r²SCAN+rVV10 predicts that the RuAl(100)/cubic TaN(100) interface, fit 2 has a work of separation of 5.82 J/m², a shortest distance across of 2.12 Å and a contact potential of 1.11 eV.
r²SCAN+rVV10 gives the Sb2Se3(100)/CuInS2(110) interface a work of separation of 0.385 J/m², a shortest distance across of 2.52 Å and an interface dipole of -0.733 eV.
r²SCAN+rVV10 gives the Pt(110)/TiB(001) interface, fit 3 a work of separation of 5.64 J/m², a shortest distance across of 2.08 Å and a contact potential of 1.85 eV.
r²SCAN+rVV10 gives Fm-3m Al(111) on C2/m CoGe(100) a work of separation of 2.73 J/m², a shortest distance across of 2.43 Å and a contact potential of -0.667 eV.
r²SCAN+rVV10 predicts that P-4m2 Si3Ge(110) [diamond structure (100)] on R-3m KNdS2(10-14), fit 2 has a work of separation of 0.649 J/m², a shortest distance across of 2.17 Å and an interface dipole of 1.50 eV.
r²SCAN+rVV10 predicts that a film of Rh(001) on rutile-type GeO2(100) (remark: this method failed a lab check: a work of adhesion's change between two substrates) has a work of separation of 1.33 J/m², a work of adhesion (at most twice the metal's surface energy) of 1.33 J/m² and a contact angle of 125 degrees.
r²SCAN+rVV10 predicts that the cubic C(100)/BiGaO3(100) interface has a work of separation of 2.31 J/m², a shortest distance across of 1.41 Å and an interface dipole of 2.23 eV.
r²SCAN+rVV10 predicts that the ZrN(100)/VNi3(001) interface has a work of separation of 3.23 J/m², a shortest distance across of 2.12 Å and a contact potential of -2.48 eV.
r²SCAN+rVV10 predicts that the LaH2(111)/Mo2GaC(0001) interface has a work of separation of 2.70 J/m², a shortest distance across of 1.84 Å and a contact potential of -2.20 eV.
r²SCAN+rVV10 gives the ZnTe(110)/BaF2(110) interface a work of separation of 0.570 J/m², a shortest distance across of 2.05 Å and an interface dipole of 1.81 eV.
r²SCAN+rVV10 predicts that I4/mmm Sr3Ti2O7(001) on Pm-3m LaAlO3(100) has a work of separation of 2.91 J/m², a shortest distance across of 1.84 Å and an interface dipole of -2.39 eV.
r²SCAN+rVV10 gives the In2Si2O7(110)/LaSeF(10-10) interface a work of separation of 0.863 J/m², a shortest distance across of 2.04 Å and an interface dipole of 0.897 eV.